PBEsol predicts that AlBN$_{2}$ (P$\bar{4}$m2) (-1.5% isotropic strain within the (110) plane) has a ΔE vs. the undeformed cell of 5.756 meV/atom and an average in-plane stress (tensile positive) of -7.630 GPa.
HSEsol predicts that PdCoSrO$_{6}$ (P$\bar{3}$1m) has a largest atomic spin magnetic moment of 1.197 Bohr magnetons.
HISS predicts that Ni$_{2}$AgIO$_{6}$ (R3) (+2% (0001) biaxial strain, out-of-plane dimension fixed) (remark: not the ground state) has a theoretical VBM–CBM gap of 3.2 eV.
DD-PBE0 gives Au$_{3}$ScO$_{6}$ (P$\bar{1}$) a theoretical VBM–CBM gap of 2.2 eV.